Compound & Symmetry & Case & Functional & Remark & Result \\
\hline
Si & - & complex of substitutional Au and substitutional Se, net spin moment: 2 μB for charge +1, 1 μB for charge 0 & HSE & the spin is unsure & mass-weighted structural difference ΔQ = (Σ m$_{i}$ ΔR_i²)^½ between charge states +1 and 0 2.58 amu^½ Å; largest atomic displacement between the +1 and 0 charge states 0.14 angstrom \\
Ni atom dissolved interstitially in amorphous Ta$_{2}$O$_{5}$ & - & charge +2, Fermi level at the gap centre, ⟨lowest-energy site⟩ averaged over the simulation cells & DD-PBE0 on r2SCAN geometries & not checked against measurements; a learned potential made the glass & solution energy relative to an isolated Ni atom -5.05 eV \\
CaMgSi$_{2}$O$_{6}$ (amorphous) & - & reaction Si-O + NH3 → Si-NH2 + H-O of one molecule with one Si-O bond, at one 1.6 Å bond picked as typical, with the attacked Si bonded to 4 O, and the leaving O to 1 Si, 1 Mg and 1 Ca at angles of 118° and 144° to the bond & PBE0-D3(BJ) on r2SCAN+rVV10 geometries & barely checked against measurements; a learned potential made the glass; other bonds change too; probably about 0.2 eV too low, to judge by coupled cluster on molecules; the search is unsure in glasses with a metal; includes the molecule's move from another atom, where it may react more easily; leaves out any barrier to the bond's final parting & transition-state energy above the molecule's lowest state beside the bond 1.45 eV \\
monoclinic ordered Ga$_{0.125}$Al$_{0.875}$N & No. 8 & Mn atom occupying a Ga lattice site, chemically ordered alloy & HSE & less sure for a partly filled d or f shell; the host's gap may be too narrow; this method missed its lab check & charge-state transition level (1+/2+) referenced to the VBM 0.68 eV; charge-state transition level (1+/2+) under the CBM 4.55 eV; charge-state transition level (0/1+) referenced to the VBM 1.24 eV; charge-state transition level (0/1+) under the CBM 3.99 eV; charge-state transition level (1−/0) referenced to the VBM 2.23 eV; charge-state transition level (1−/0) under the CBM 3.00 eV \\
reaction Hf(CH3O)(MeCp)2(CH3)* → Hf(CH3O)(MeCp)2(CH2)* + H* on Si-terminated HfSi(210) (axes b < c < a) & - & - & r2SCAN+rVV10//rev-vdW-DF2 & this method puts whole depositions too far uphill & surface reaction energy ΔE, each adsorbate in its own cell -0.36 eV \\
amorphous SiO2 with 4.1 Si-CH3 per nm² & - & one impact of a neutral 25 eV H atom, incident along the normal, aimed at a point 0.1 Å from the highest Si atom, on a line that passes 1.28 Å from H 1.7 Å above the top and 1.40 Å from C 0.8 Å above the top, slab at 0 K, depths below the host's highest atom, negative above it & r2SCAN molecular dynamics & the pseudopotentials make the closest collision's repulsion too low; one trajectory, not a mean; a learned potential made the glass & projectile depth at 5.8 fs -0.42 angstrom; projectile depth at 6.4 fs -0.25 angstrom; projectile depth at 7.5 fs -0.60 angstrom; projectile depth at 8.5 fs -1.18 angstrom; projectile depth at 10.5 fs -2.33 angstrom; projectile depth at 11.5 fs -2.91 angstrom \\
H$_{2}$O$_{2}$(ad) → 2 OH(ad) on Mo(110) (CH$_{2}$CHCHCH$_{2}$ precoverage: 1.8 nm⁻²) & - & 1.12 nm² surface supercell & RPBE//rev-vdW-DF2 & the layer has a lower arrangement that the search missed; a lower path, on which other bonds change too, may exist; no saddle, as the path falls straight to the products; a reactant or product has no intact minimum & ΔE from the separately adsorbed products to the top of the proposed path 4.78 eV; apparent barrier along the proposed path, referenced to the gas-phase reactant -0.15 eV \\
reaction Al(C2H5)2(EtCp)* → Al(C2H5)(EtCp)* + C2H5* on Al/Ru-terminated RuAl(110) & - & - & RPBE//rev-vdW-DF2 & this method puts whole depositions too far uphill; an adsorbate's ring lies on the surface, and has nearly left its metal & surface reaction energy ΔE, each adsorbate in its own cell -0.42 eV \\
orthorhombic hafnium oxide HfO$_{2}$ & No. 29 & complex of a Sr atom occupying a Hf lattice site and an Y atom occupying a Hf lattice site, charge 0, spin 1/2, about C1 symmetry, nucleus: O with 2 Hf at 2.10 to 2.12 Å, 1 O at 2.33 Å and 1 Sr at 2.47 Å, with the most spin & HSE & a lower, rearranged state exists; the electron may be partly the host's own & N$_{p}$↑ − N$_{p}$↓ in the atom's PAW sphere 0.584 electrons \\
diamond (C) & - & Si–vacancy pair, net spin moment: 1 μB for charge +1, 2 μB for charge 0 & DD-r2SCAN & such values missed their lab check & 0 K emission peak width (FWHM) for capture of a CBM electron by the +1 charge state 0.19 eV \\
amorphous oxide with a metal composition of In:Ga:Zn = 10:1:1 & - & O atom (bonded to 3 In and 1 Zn; 2.88 Å from the defect) at interstitial H (charge -1; as H on metal; nearest metals In at 1.7 Å, Zn at 2.2 Å, Ga at 3.0 Å, In at 3.1 Å and In at 3.5 Å) & LAK on r2SCAN geometries & such values missed their lab check; a learned potential made the glass; usually not the lowest form at this charge; includes a lasting rearrangement of the glass & C_Q(¹⁷O) 2.28 MHz \\
gaseous ScCl2(OSiMe3) & - & name: dichloro(trimethylsiloxo)scandium & PBE0-D3(BJ)//ωB97X-D3(BJ) & not checked against measurements & vertical IE 9.93 eV; adiabatic ionisation energy 9.19 eV; VEA 1.11 eV; adiabatic electron affinity E$_{ea}$ 1.39 eV; E(neutral) − E(anion) at the anion's equilibrium geometry 1.74 eV \\
atomic H adsorbed on Si-terminated IrSi(011) (axes b < a < c) precovered with 2.5 CH$_{2}$CHCH$_{2}$ per nm² & - & 1.57 nm² surface supercell & r2SCAN+rVV10//rev-vdW-DF2 & the same calculation in rev-vdW-DF2 missed its lab check on clean surfaces & reaction energy of formation from gaseous H$_{2}$ -0.78 eV; change in E$_{ads}$ with respect to the pristine surface (positive = less strongly bound) -0.25 eV \\
reconstructed clean m-ZrO$_{2}$(001) surface & - & recoil ejection of O from the surface, T = 0 K, cell area A = 1.07 nm², outward recoil ⊥ surface, outermost O bound to 2 substrate Zr atoms & r²SCAN & not checked against measurements & energy required to fully detach neutral O without re-optimisation of any atomic positions 9.36 eV \\
aqueous WO$_{2}$(OH)-OWO$_{2}$OH + OH⁻ reaction (W–O cleavage, WO$_{3}$ cluster model) & - & 6 additional explicit water molecules, 1 M etchant, hydrolysis & LC-ωPBE-D3(BJ)/SMD//B3LYP-D4 & this method missed its lab check; includes the metal's uptake of water; the metal may hold too few waters; forms with a further bridge, which can be much lower, were left out & relative Gibbs energy of the pre-reactive complex (25 °C, separated reactants as zero) -129.4 kJ/mol; G$_{rel}$ of the product complex (25 °C, reference: infinitely separated reactants) -104.0 kJ/mol \\
zinc-blende BAs & - & interstitial Cl, [defect] = 1×10²⁰ cm⁻³, q = +1, ignoring scattering from mobile carriers & r2SCAN + T-matrix and Boltzmann transport & this method missed its lab check on dopants that give free carriers; rough, as an atom is too loosely held to be harmonic & suppression of the phonon thermal conductivity at room temperature 90 %; excess thermal resistivity at room temperature 6.1 m K/kW \\
V,N-codoped monoclinic ZrO$_{2}$ (P21/c) with V on 6.25% of cation sites and N on 3.12% of anion sites & - & unstressed, disorder represented by a single Zr$_{30}$V$_{2}$O$_{62}$N$_{2}$ quasirandom cell & DFT-LDA & - & orientationally averaged static dielectric constant, clamped cell 20.4; minimum principal value of the static relative permittivity tensor at fixed strain 17.3; second-largest principal static permittivity at constant strain 21.8; maximum principal value of the clamped static dielectric tensor (constant strain) 22.1 \\
initially bare Al(111), then modified (added O: 7.3 per nm²) & - & recoil ejection of Al from the surface, kick along the outward normal to the Al atom, which has 8 Al-Al and 2 Al-O bonds to the surface and lies 0.70 Å below the highest atom, 0.83 nm² cell at 0 K & RPBE on r2SCAN geometries & the same calculation in r2SCAN missed its lab check on differences between elements' cohesive energies & energy required to fully detach neutral Al without re-optimisation of any atomic positions 5.27 eV \\
silicon vacancy near the interface of pseudomorphic silicon on Si$_{0.75}$Ge$_{0.25}$(001) & - & 7.4 Å deep on the Si side of interface 1, 4 Si bonds at the site & HSE & one site in one model & total spin magnetisation in charge state 0 0.00 μ_B; d$_{min}$(Si–Si) across the vacancy, q = 0 3.01 angstrom \\
near-interface Si-O bond in monoclinic HfO$_{2}$(001) on a-SiO$_{2}$ & - & 0.6 Å into the amorphous SiO2 from interface 1, total charge 0, reaction: Si-O + HF → Si-F + H-O & HISS & one path at one site in one model; the bonds that change differ from those named; an end point may not be fully relaxed; not checked against measurements & relative energy of the initial state (zero: separated neutral site and HF gas molecule) -0.32 eV; transition-state energy relative to the isolated neutral site and gas-phase HF 1.57 eV; energy of the reaction-path end point relative to the neutral site and HF at infinite separation 0.45 eV \\
aluminum nitride AlN & - & complex of a Ge atom occupying an Al lattice site and interstitial H, charge +1, spin 1/2, about Cs symmetry, nucleus: N with 4 Al at 1.87 to 1.90 Å, 2.32 Å from the atom with the most spin & r2SCAN on HSE06 geometries & this charge is never the stable one; in a test radical the isotropic part was over 25% off the all-electron value & ¹⁴N isotropic hyperfine coupling constant 10.1 MHz; ¹⁴N dipolar HFCC A$_{dip}$ (A∥ = A$_{iso}$ + 2A_dip) 3.26 MHz \\
WO$_{2}$Cl$_{2}$_ad on the Si termination of tetragonal WSi$_{2}$(112) already bearing Cl adatoms at an areal density of 8.0 nm⁻² & - & 1.24 nm² surface supercell & rev-vdW-DF2 & the surface itself rearranges; the layer rearranges into a higher form than its reference, and a lower one may exist; an adsorbed state may be short-lived; the layer has a lower arrangement that the search missed; may include a further rebuilding of the surface & net charge of the adsorbed species by Bader analysis -2.72 e; ΔΦ$_{ads}$ -0.07 eV; highest harmonic wavenumber of the adsorbate 673 cm⁻¹ \\
zinc-blende GaAs & F-43m & S on As's site next to Si on Ga's site, charge 0, C3v symmetry, local vibrational mode: the 2nd highest of 3, shared by the defect's S and Si, 2-fold degenerate & r²SCAN & - & KE(defect Si)/KE(mode) 0.50; KE(defect S)/KE(mode) 0.18; proportion of the vibrational mode's kinetic energy carried by an As neighbour 2.44 Å away from the Si of the defect (greatest share of 3 such neighbours) 0.08; fraction of the mode's kinetic energy on an As atom 2.44 Å from the defect's Si (2nd largest fraction among 3 such atoms) 0.08; mode kinetic energy fraction on As at 2.44 Å from the defect Si atom (3rd highest value among 3 such neighbors) 0.08 \\
a bilayer of α-In2Se3-type Al2Se3 (fourfold side down) on α-In2Se3-type Al2Se3 (fourfold side up) sliding from AcBbA BcCaB to AcBbA CaAbC stacking & - & sites lettered from the bottom, anions in capitals & optB86b-vdW & the same calculation in r2SCAN+rVV10 missed its lab check; sensitive to the choice of valence shells & FK-model width of a shear domain boundary 4.70 nm \\
t-phase Hf$_{0.5}$Zr$_{0.5}$O$_{2}$ (space group P42/nmc) with 6.25 cation% Zn and 6.25 cation% W & - & unstressed, disorder represented by a single Hf$_{14}$Zr$_{14}$Zn$_{2}$W$_{2}$O$_{64}$ quasirandom cell & HSE & not checked against measurements; the tetragonal cell is distorted, and is tetragonal only on average & calculated bandgap (counting any defect levels) 4.44 eV \\
amorphous In-Zn oxide (In:Zn = 1:3) & - & Zn atom (bonded to 5 O; 3.93 Å from the defect) at interstitial H (charge +1; as a hydroxyl; nearest metals Zn at 2.2 Å, Zn at 2.3 Å, Zn at 2.5 Å, Zn at 2.7 Å and Zn at 2.7 Å) & HSE06 on r2SCAN geometries & such values missed their lab check; a learned potential made the glass & ⁶⁷Zn C_Q -7.6 MHz \\
In atom dissolved interstitially in amorphous TiN & - & largest interstitial voids as initial sites, relaxed, arithmetic mean over sites & PBEsol on r2SCAN geometries & not checked against measurements; a learned potential made the glass; the glass settled further at some sites & E$_{sol}$ (ref. bulk In) 1.44 eV \\
wurtzite GaN & P63mc & Li on Ga's site next to interstitial F, charge -2, spin 1/2, about Cs symmetry & r2SCAN on HSE06 geometries & - & net spin magnetization summed over all F sites 0.09 electrons; net spin magnetization summed over all Ga sites -0.02 electrons; net spin magnetization summed over all Li sites 0.00 electrons; net spin magnetization summed over all N sites 0.93 electrons \\
TaN & P-62m & Mn on N's site & PBEsol on r2SCAN geometries & not checked against measurements; may not be converged with the cell's size & Mn impurity formation energy, referenced to bulk Mn and N$_{2}$ 6.90 eV \\
one S atom on suspended 1H-WSe$_{2}$ monolayer with a closest-spaced top–bottom pair of Se vacancies & - & at the penetration transition state & r2SCAN+rVV10 & bonds of the sheet break open & max. harmonic vib. freq. of the guest (frozen host) 469 cm⁻¹; harmonic frequency of the adsorbate's 2nd highest mode (frozen substrate) 466 cm⁻¹; guest-only harmonic frequency, 3rd highest mode (sheet fixed, imaginary shown negative) -102 cm⁻¹ \\
the reaction CH3C* → CH3* + C* on Ni/Si-terminated NiSi(010) (axes b < a < c) & - & - & harmonic transition-state theory on rev-vdW-DF2 & this method missed its lab check on barriers; the barrier may be too low, as DFT didn't follow the whole path & base-10 logarithm of the forward reaction rate constant in s⁻¹ at 200 °C -0.6; base-10 logarithm of the forward reaction rate constant in s⁻¹ at 300 °C 1.8; base-10 logarithm of the forward reaction rate constant in s⁻¹ at 400 °C 3.5; log10(k$_{rev}$/s⁻¹) at 300 °C, per site at unit coverages 2.3 \\
β-Ga$_{2}$O$_{3}$ & - & complex of a F atom occupying an O lattice site and a Ga vacancy, with the Ga site 4-coordinated by O (⟨d⟩ = 1.84 Å) and the O site 3-coordinated by Ga (⟨d⟩ = 1.91 Å), net spin moment 3 μ_B at q = +1, 2 μ_B at q = 0, q = 0 metastable & HISS & the spin is unsure; this method missed its lab check & charge-state transition level (0/1+) referenced to the VBM 1.74 eV; charge-state transition level (0/1+) under the CBM 3.65 eV \\